- trigonal Rh$_{3}$Mg$_{2}$Y [P-3m1]: r2SCAN ΔE$_{f}$ -0.6 eV atom⁻¹
- rhombohedral Nd$_{2}$N [R-3m]: r²SCAN+rVV10 ΔE$_{f}$ -1.1 eV atom⁻¹
- AgAlO2 [P63/mmc]: r²SCAN+rVV10 ΔE$_{f}$ -2.2 eV atom⁻¹
- monoclinic CrBiSb$_{14}$Te$_{24}$ [Cm]: r²SCAN+rVV10 ΔE$_{f}$ -0.2 eV atom⁻¹
- orthorhombic PtTm$_{4}$Ge$_{3}$ [Pmm2]: r2SCAN ΔE$_{f}$ -1.1 eV atom⁻¹
- rhombohedral CeNaSe$_{2}$ [R-3m]: r2SCAN ΔE$_{f}$ -2.0 eV atom⁻¹
- tetragonal Zr$_{2}$Fe$_{2}$Ca$_{3}$SiO$_{12}$ [I4$_{1}$/acd]: r²SCAN+U ΔE$_{f}$ -3.1 eV atom⁻¹
- orthorhombic SnIn$_{2}$O$_{5}$ [Cmc2$_{1}$]: HSE06 ΔE$_{f}$ -1.6 eV atom⁻¹
- hexagonal niobium(II) sulfide [P-6m2]: r²SCAN+rVV10 ΔE$_{f}$ -1.1 eV atom⁻¹
- cubic lead(II) titanate: r²SCAN+rVV10 ΔE$_{f}$ -2.6 eV atom⁻¹; vs experimental value: PbTiO3 (distorted CaTiO3 type, P4mm): formation enthalpy -286.5 kcal/mol (298 K)
- tetragonal Co$_{2}$CaP$_{2}$ [I4/mmm], ISPIN = 1: r²SCAN+rVV10 ΔE$_{f}$ -0.8 eV atom⁻¹
- triclinic Ni$_{5}$Li$_{3}$O$_{10}$ [P1]: r²SCAN+U ΔE$_{f}$ -1.3 eV atom⁻¹
- orthorhombic AgFe$_{4}$ [Fmmm]: r2SCAN ΔE$_{f}$ 0.2 eV atom⁻¹
- hexagonal OsScP [P-62m]: r2SCAN ΔE$_{f}$ -1.1 eV atom⁻¹
- orthorhombic indium orthovanadate: r²SCAN+U ΔE$_{f}$ -2.2 eV atom⁻¹
- rhombohedral Pd$_{3}$Co$_{2}$ [R-3m]: r2SCAN ΔE$_{f}$ 0.1 eV atom⁻¹
- Ag7Mg(P2O7)4 [C2]: r2SCAN ΔE$_{f}$ -1.7 eV atom⁻¹
- A15 elemental tantalum: r²SCAN+rVV10 ΔE$_{f}$ 0.0 eV atom⁻¹
- orthorhombic In$_{2}$CuAsTe$_{2}$ [Imm2]: r²SCAN+rVV10 ΔE$_{f}$ -0.3 eV atom⁻¹
- Hf4AlC2N [P63mc]: r2SCAN ΔE$_{f}$ -1.2 eV atom⁻¹
- monoclinic TaZr$_{2}$Te$_{6}$ [C2/m]: r²SCAN+rVV10 ΔE$_{f}$ -0.8 eV atom⁻¹
- triclinic RbSbSe$_{2}$ [P-1]: r²SCAN+rVV10 ΔE$_{f}$ -0.8 eV atom⁻¹
- orthorhombic calcium gallium sulfide [Cccm]: r2SCAN ΔE$_{f}$ -1.3 eV atom⁻¹
- rhombohedral TaCu$_{3}$Se$_{3}$S [R3m]: r2SCAN ΔE$_{f}$ -0.6 eV atom⁻¹